DFT results

| compound | system | method | remark | result |
|---|---|---|---|---|
| amorphous In-Ga-Zn-O (In:Ga:Zn = 4:2:3) | O atom (neighbours Zn at 1.91 Å (which has 4 O), In at 2.11 Å (5 O), In at 2.14 Å (6 O), Zn at 2.26 Å (5 O)), quenched structure 5, no defects | LAK ΔSCF on r²SCAN geometries | not checked against measurements; a learned potential made the glass | core-level O 1s binding-energy shift (relative to its element's mean in the defect-free film) -0.30 eV |
| Ga dangling bond (backed by three N) with added F near the interface of SiO2 on the polar faces of Al0.25Ga0.75N | 0.6 Å inside Al$_{0.25}$Ga$_{0.75}$N from interface 1, where its (0001) metal face meets SiO$_{2}$ | DFT-r2SCAN | one site in one model; the site was built around H, so may be tight; a lower structure may be missing; the passivant also bonds to other atoms; not checked against measurements | passivation reaction energy (negative if exothermic) exchanging atoms with F2 molecules (Fermi level at mid-gap of Al0.25Ga0.75N) -3.76 eV; passivation reaction energy (negative if exothermic) from HF, releasing 1/2 H2 (Fermi level at mid-gap of Al0.25Ga0.75N) -0.95 eV |